With r2SCAN+rVV10, we obtain for an interstitial magnesium atom (Mg<sub>i</sub>) in ordered AlSb<sub>0.75</sub>As<sub>0.25</sub> (#215) (an ordered alloy) (remark: the guest may have taken a host atom's site) a Bader charge of the Mg atom (defect charge 0) of 1.55 e.